Q: What does HISS give for a complex of a F-on-O substitution and an interstitial H atom (F(O)–H(i)) in corundum (alumina) (μ_tot(q = +1) = 1 μB, μ_tot(q = 0) = 0 μB) (remark: one charge is never the lowest (negative U))?
A: The mass-weighted displacement ΔQ between the charge states (+1/0) is 4.15 amu^½ Å and the largest displacement of an atom between the charge states (+1/0) is 1.19 Å.

Task: estimate the DD-r²SCAN result for a Rh-on-Ga substitution (Rh(Ga)) in beta-gallium oxide (space group C2/m) (Ga site with O coordination number 6 and average bond distance 2.00 Å, supercell moment 2 μB for charge +2, 1 μB for charge +1).
Answer: mass-weighted displacement ΔQ between the charge states (+2/+1) 1.51 amu^½ Å and largest displacement of an atom between the charge states (+2/+1) 0.08 Å

Q: What does DD-r²SCAN give for a complex of a W-on-Hf substitution and an O vacancy (W(Hf)–V(O)) in monoclinic hafnium oxide (space group P21/c) (on the 3-fold Hf-coordinated O site (mean O–Hf 2.08 Å), magnetic moment 2 μB in the +2 charge state and 1 μB in the +1 state, metastable configuration for charges +2 and +1)?
A: The mass-weighted displacement ΔQ between the charge states (+2/+1) is 3.43 amu^½ Å and the largest displacement of an atom between the charge states (+2/+1) is 0.17 Å.

Task: estimate the r2SCAN result for Si on N's site next to interstitial H in beta-Si3N4 (space group P63/m) (on the N site with 3 Si neighbours at a mean 1.74 Å, net spin 0 μB at charge 0 and 1 μB at charge -1) (remark: one charge is never the lowest (negative U)).
Answer: mass-weighted displacement ΔQ between the charge states (0/-1) 3.59 amu^½ Å and largest displacement of an atom between the charge states (0/-1) 1.19 Å